[r²SCAN+rVV10] zinc blende AlN with In on 8.33% of the cation sites and Y on 8.33% of the cation sites, stress-free, one quasi-random Al40In4Y4N48 cell: cell volume normalized per cation site = 22.58 Å3
[r²SCAN molecular dynamics] fluorinated bixbyite In2O3(111) with 3.4 bridging F per nm², recoil ejection of F from the surface, kick 50° from the outward normal at a random open azimuth to the outermost F, which has 2 F-In bonds to the surface, 1.78 nm² cell at 0 K (remark: not checked against measurements; a weaker kick sends it skimming sideways, and might free it in the end): threshold recoil energy E_th = 9.35 eV, ratio of threshold recoil energy to frozen-atom removal energy = 1.80
[harmonic transition-state theory on optB88-vdW//rev-vdW-DF2] the reaction HCHO* → HCO* + H* on Ir(111) precovered with 2.5 Me-amd per nm², 1.61 nm² cell, Me-amd: N,N'-dimethylacetamidinate (remark: the same calculation in rev-vdW-DF2 missed its lab check on clean surfaces' barriers; any barrier to entering the layer is left out): common logarithm of the reaction probability per surface collision from the gas phase at 300 °C, layer blocking not included = 0.0
[RPBE-D3(0) on r²SCAN+rVV10 geometries] one Br atom on free-standing monolayer h-BN with a four-atom hole (one N and its three neighbours) (remark: barely checked against measurements): adsorption energy at the most favorable site (isolated-atom reference, positive if exothermic) = 1.64 eV
[LAK with a full core hole on r²SCAN geometries] low-density a-InGaZnO4 model with ρ = 5.53 g·cm⁻³, O atom (neighbours Ga at 1.87 Å (which has 4 O), In at 2.02 Å (5 O), In at 2.14 Å (5 O)), quenched structure 5 without defects, reorganized into a lower-energy form, spectrum broadened by 1 eV, energy scale aligned using the measured ZnO peak (remark: such values missed their lab check; a learned potential made the glass): onset energy of the oxygen K-edge NEXAFS spectrum at the 0.25 Mb level = 531.61 eV, spectral centroid E_c of the oxygen K-edge absorption in the range 528 to 548 eV = 538.45 eV, location of the 1st of 4 maxima in the O K-edge absorption cross-section = 533.2 eV, position of the 2nd of 4 oxygen K-edge absorption peaks = 535.0 eV, E_peak (O K-edge absorption, peak 3 of 4) = 537.5 eV, oxygen K-edge absorption peak energy (4th of 4 peaks) = 544.4 eV
[DD-PBE0 on HSE06 geometries] wurtzite AlN [P63mc], Be on Al's site next to Ca on Al's site, charge -1, spin 1/2, about C1 symmetry, nucleus: N with 4 Al at 1.86 to 1.90 Å, 2.82 Å from the atom with the most spin: ¹⁴N isotropic hyperfine coupling constant = 2.12 MHz, axial part b of the ¹⁴N hyperfine interaction (A∥ = a_iso + 2b) = 1.79 MHz, ¹⁴N quadrupole coupling constant e²qQ/h = -0.20 MHz, net unpaired spin inside the atomic Voronoi polyhedron = 0.029 electrons
[r²SCAN+rVV10] zinc blende AlN co-doped with 12.5% Be and 12.5% Ge on the cation sites, cell and ions relaxed to zero stress, single Al36Be6Ge6N48 SQS cell: mean q_B(Al) = 2.49 e, mean q_B(Ge) = 2.04 e, mean q_B(Be) = 1.73 e, mean q_B(N) = -2.34 e
[r2SCAN] monoclinic hafnium dioxide, zirconium-for-hafnium substitution neighboring a zirconium-for-hafnium substitution (Zr_Hf–Zr_Hf), defect charge of 0: mean Bader charge on 2 O atoms at 1.3 Å from the defect centre = -1.36 e, mean Bader charge on 2 O atoms at 2.8 Å from the defect centre = -1.29 e, mean Bader charge on 2 O atoms at 2.9 Å from the defect centre = -1.35 e, mean Bader charge on 2 O atoms at 3.1 Å from the defect centre = -1.35 e, mean Bader charge on 2 O atoms at 3.3 Å from the defect centre = -1.30 e, mean Bader charge on 2 O atoms at 3.9 Å from the defect centre = -1.30 e
[PBEsol + non-self-consistent spin-orbit coupling on rescaled r²SCAN geometries] ditungsten nitride [I4_1/amd, No. 141], freestanding 1.13-nm-thick (101)-oriented thin film, 18-atomic-layer slab, W-terminated on both sides, each cut 0.94 Å above the next N/W layer, transport along [1-1-1] at 300 K (remark: not checked against measurements; functionals differ widely on its moments): G_ball/W (ΔE_F = -0.2 eV) = 5.29 G₀/nm, G_ball/W (ΔE_F = -0.1 eV) = 5.34 G₀/nm, G_ball/W (ΔE_F = +0.1 eV) = 5.21 G₀/nm, G_ball/W (ΔE_F = +0.2 eV) = 4.91 G₀/nm
[r2SCAN] Si2N2O [Cmc21], Co migration by the interstitial mechanism, path: the lowest for long-range travel along one line, charge 0 (remark: a rival form or path lies close; the supercell may bias an open shell's anisotropy; not checked against measurements): biaxial strain sensitivity of the activation energy for migration, (001) plane, tension positive = 5 meV/%, slope of the hopping barrier versus tensile strain for uniaxial loading along [100] = -13 meV/%
[harmonic transition-state theory on RPBE//rev-vdW-DF2] the reaction SiH3CH3* → CH3* + SiH3* on Si-terminated PtSi(011) (axes b < a < c) precovered with 3.8 CH2CHCH2 per nm², 1.58 nm² cell (remark: the barrier may be too high, as the path starts above the reactants' lowest state; the reactant is unbound in this method, so this means little): log10 k_fwd (s⁻¹) at 200 °C = -14.6, log10 k_fwd (s⁻¹) at 300 °C = -10.1, log10 k_fwd (s⁻¹) at 400 °C = -7.0
[DD-PBE0 on HSE06 geometries] monoclinic zirconium oxide, missing oxygen atom neighboring a germanium-for-zirconium substitution (v_O–Ge_Zr), charge -1, spin 1/2, on the O site with 3 Zr at a mean 2.09 Å, about C1 symmetry, nucleus: Zr with 6 O at 2.04 to 2.28 Å, 2.89 Å from the atom with the most spin (remark: the isotropic part lacks core polarization): axial hyperfine parameter b of ⁹¹Zr (defined by A∥ = a + 2b) = -10.8 MHz
[HSE06-D3(BJ)//r²SCAN+rVV10] (101) surface of α-cristobalite SiO2 with a single-silanol density of 4.9 nm⁻², etch step H(g) → H (on the site's own Si), with the surface's Si-C parted (the first reaction of H• near the Si-O back bond of (*CH2)2(*O)SiF; CH2 in place of two of the site's O neighbours), simulation cell of 1.63 nm²: calculated thin-slab energy gap before the reaction step, taking surface states into account = 7.11 eV, position of the slab's highest filled level prior to reaction, with the vacuum level set to zero = -8.38 eV, LUMO level of the slab before the etch step (E_vac = 0) = -1.28 eV, calculated HOMO–LUMO gap of the thin slab at the transition state, including surface states = 2.85 eV, calculated band gap of the thin slab with adsorbed products, including surface states = 3.82 eV
[ωB97X-D3(BJ)] the reactant complex of the gas-phase ligand exchange TaH3Cp2 + AlCl3 → TaH2Cp2Cl + AlHCl2, singlet: Ta–H separation for the bond that undergoes scission in the reaction = 1.81 angstrom, Mayer bond order of the Ta–H bond broken in the reaction = 0.57, Al–Cl separation for the bond that undergoes scission in the reaction = 2.13 angstrom, Mayer bond order of the Al–Cl bond broken in the reaction = 1.05, Ta–Cl distance (bond formed in the reaction) = 3.90 angstrom, MBO of the Ta–Cl bond that forms in the reaction = 0.05
[ωB97M-V/SMD//B3LYP-D4] the aqueous cleavage of the Ge-O bond of Ge(OH)3-OGe(OH)3 (a cluster model of GeO2) by acid hydrolysis with H3O⁺, 2 further explicit waters, etchant at 1 mol/L, associative path (remark: this method missed its lab check; probably too high, as the hydronium must stay beside the bond): electronic energy of the pre-reaction complex with respect to the separated reactants = -53.5 kJ/mol, electronic energy of the first saddle point (Ge–O bond formation) measured from the separated reactants = -38.3 kJ/mol, electronic energy ΔE of the first intermediate (an adduct) with the separated reactants as zero = -39.5 kJ/mol, ΔE_elec of the H-transfer transition state TS2 vs. separated reactants = -23.5 kJ/mol, electronic energy of the second intermediate (adduct) relative to the isolated reactants = -27.6 kJ/mol, electronic energy of TS3 (Ge–O bond cleavage and H transfer) relative to separated reactants = -21.5 kJ/mol
[LAK on r²SCAN geometries] amorphous In-Zn-O with In:Zn = 1:3, Zn atom (bonded to 4 O at 1.95 to 2.01 Å) (the lower in coupling of 2 such), defect-free, melt-quenched sample 5 (remark: such values missed their lab check; a learned potential made the glass): C_Q (e²qQ/h) of ⁶⁷Zn = 13.1 MHz